Computed values

- methylated amorphous SiO$_{2}$ with 2.8 Si-CH$_{3}$/nm² and 1.4 OH/nm² (model of SiOCH), reaction O-H* + CoCp2 → O-Co(C5H5)* + CpH (CoCp2 = bis(cyclopentadienyl)cobalt) at a full inhibitor layer of (dimethylamino)trimethylsilane (bound by SiMe3(NMe2) + H* → SiC3H9* + C2H7N; 0.7 per nm²), 1.45 nm² cell, gas at 10 Pa: transition-state theory on r²SCAN+rVV10 (remark: not checked against measurements; one patch of a glass that a learned potential made; the slab may have a lower form; with estimated vibrations) log10 of the net rate per site in s⁻¹ at 150 °C, ignoring competing reactions -13.4, log10 of the net rate per site in s⁻¹ at 250 °C, ignoring competing reactions -10.8, log10 of the net rate per site in s⁻¹ at 350 °C, ignoring competing reactions -9.1
- a-Si$_{3}$N$_{4}$ with 4.3 NH$_{2}$/nm² and 4.3 NH/nm², reaction [C8H17O3P]H* + RuO4 → [C8H17O3P]ORuO2(OH)* at a full inhibitor layer of octylphosphonic acid (bound by OctPO3H2 + NH2* → PC8H18O3* + NH3; 4.3 per nm²), 1.16 nm² cell, gas at 10 Pa: transition-state theory on rev-vdW-DF2//r²SCAN+rVV10 (remark: not checked against measurements; its edge-sharing tetrahedra may be unusually reactive; one patch of a glass that a learned potential made; the slab has a lower form; with estimated vibrations) log10 of the net rate per site in s⁻¹ at 150 °C, ignoring competing reactions -6.7, log10 of the net rate per site in s⁻¹ at 250 °C, ignoring competing reactions -5.3, log10 of the net rate per site in s⁻¹ at 350 °C, ignoring competing reactions -4.2
- Ru(0001) (clean surface), reaction MoO2Cl2 → MoO2Cl* + Cl* at a full inhibitor layer of ethanol (bound by EtOH → C2H5O* + ½ H2; 5.7 per nm²), less one molecule per cell,, 1.57 nm² cell, gas at 10 Pa: transition-state theory on r²SCAN+rVV10 (remark: not checked against measurements; from a constrained structure, not a true saddle; the adsorbed precursor is ionized, so this holds only at about one per cell; the inhibitors move aside, over an unknown barrier; the top may be a constrained point on the way into the layer; with estimated vibrations) log10 of the net rate per site in s⁻¹ at 250 °C, ignoring competing reactions 2.7, log10 of the net rate per site in s⁻¹ at 400 °C, ignoring competing reactions 2.0, log10 of the net rate per site in s⁻¹ at 550 °C, ignoring competing reactions 1.6
- W(110) (clean surface), reaction HfCl4 → HfCl3* + Cl* at a full inhibitor layer of hexafluoroacetylacetone (enol) (bound by Hhfac → C5HO2F6* + ½ H2; 2.0 per nm²), 1.48 nm² cell, gas at 10 Pa: transition-state theory on rev-vdW-DF2//r²SCAN+rVV10 (remark: not checked against measurements; an unconfirmed saddle; the product can fall back, so it assumes a further step that takes 1 s; with estimated vibrations) log10 of the net rate per site in s⁻¹ at 150 °C, ignoring competing reactions 0.3, log10 of the net rate per site in s⁻¹ at 250 °C, ignoring competing reactions -2.4, log10 of the net rate per site in s⁻¹ at 350 °C, ignoring competing reactions -4.3
- pristine TiN(100), reaction Ru(EtCp)2 → C14H17Ru* + H* (by C-H scission, on the surface's metal atoms; Ru(EtCp)2 = bis(ethylcyclopentadienyl)ruthenium) at a full inhibitor layer of hexafluoroacetylacetone (enol) (bound by Hhfac → C5HO2F6* + ½ H2; 2.8 per nm²), 1.78 nm² cell, gas at 10 Pa: transition-state theory on optB88-vdW//r²SCAN+rVV10 (remark: not checked against measurements; from a constrained structure, not a true saddle; its electronic state is in doubt; the final products' energy is unknown; with estimated vibrations) log10 of the net rate per site in s⁻¹ at 150 °C, ignoring competing reactions -31.8, log10 of the net rate per site in s⁻¹ at 250 °C, ignoring competing reactions -25.9, log10 of the net rate per site in s⁻¹ at 350 °C, ignoring competing reactions -21.9
- a-HfO$_{2}$ with an OH site density of 6.7 sites/nm², reaction C4H12NSi* + H2O → C4H13NOSi + H* at a full inhibitor layer of bis(dimethylamino)dimethylsilane (bound by SiMe2(NMe2)2 + H* → SiC4H12N* + C2H7N; 1.7 per nm²), 1.19 nm² cell, gas at 10 Pa: transition-state theory on r²SCAN+rVV10 (remark: this method missed its lab check on layers' densities and losses; one patch of a glass that a learned potential made; the saddle covers only part of the step; with estimated vibrations) log10 of the net rate per site in s⁻¹ at 150 °C, ignoring competing reactions -9.7, log10 of the net rate per site in s⁻¹ at 250 °C, ignoring competing reactions -7.7, log10 of the net rate per site in s⁻¹ at 350 °C, ignoring competing reactions -6.3, log10 of the net rate per site in s⁻¹ at 450 °C, ignoring competing reactions -5.3
- a-Al$_{2}$O$_{3}$ with an OH site density of 7.2 sites/nm², reaction Mo(CO)6 → Mo(CO)5* + CO at a full inhibitor layer of butanoic acid (bound by nPrCOOH + OH* → C4H7O2* + H2O; 4.5 per nm²), 1.11 nm² cell, gas at 10 Pa: transition-state theory on optB88-vdW//r²SCAN+rVV10 (remark: not checked against measurements; a surface atom is drawn up, over an unknown barrier; from a constrained structure, not a true saddle; one patch of a glass that a learned potential made; the final products' energy is unknown; the slab has a lower form; with estimated vibrations) log10 of the net rate per site in s⁻¹ at 150 °C, ignoring competing reactions -53.1, log10 of the net rate per site in s⁻¹ at 250 °C, ignoring competing reactions -43.0, log10 of the net rate per site in s⁻¹ at 350 °C, ignoring competing reactions -36.1
- bare Cu(111), reaction SiH3(NSi2H6) → SiH3* + NSi2H6*, 0.88 nm² cell, gas at 10 Pa: transition-state theory on optB88-vdW//r²SCAN+rVV10 (remark: r2SCAN+rVV10 missed its lab check on sticking probabilities; the product can fall back, so it assumes a further step that takes 1 s; with estimated vibrations) log10 of the net rate per site in s⁻¹ at 150 °C, ignoring competing reactions -14.6, log10 of the net rate per site in s⁻¹ at 250 °C, ignoring competing reactions -14.7, log10 of the net rate per site in s⁻¹ at 350 °C, ignoring competing reactions -14.8, log10 of the net rate per site in s⁻¹ at 450 °C, ignoring competing reactions -14.8
- bare Mo(110), reaction MoCl5 → MoCl4* + Cl* at a full inhibitor layer of butylphosphonic acid (bound by BuPO3H2 → PC4H10O3* + ½ H2; 5.9 per nm²), less one molecule per cell,, 1.54 nm² cell, gas at 10 Pa: transition-state theory on rev-vdW-DF2//r²SCAN+rVV10 (remark: not checked against measurements; a product has no bond to the surface, and might desorb; an unconfirmed saddle; each molecule is taken to wait as the bound ion; the adsorbed precursor is ionized, so this holds only at about one per cell; the inhibitors move aside, over an unknown barrier; the product can fall back, so it assumes a further step that takes 1 s; the reference layer relaxed to a lower form; with estimated vibrations) log10 of the net rate per site in s⁻¹ at 250 °C, ignoring competing reactions -4.7, log10 of the net rate per site in s⁻¹ at 400 °C, ignoring competing reactions -4.2, log10 of the net rate per site in s⁻¹ at 550 °C, ignoring competing reactions -5.8